DFT results

SrCaGa2Si2 (P-6m2) was studied in DFT-r2SCAN, where its calculated band gap equals 0.00 eV.
the lanthanum indium boride La3InB (Pm-3m, no. 221) was studied in DFT-r2SCAN, where its calculated band gap equals 0.00 eV.